DFT results

BaSrCaF6 (space group Imm2) by optB88-vdW => mixing energy relative to Ba2CaF6 and Sr2CaF6 in the Immm structure 10.81 meV/atom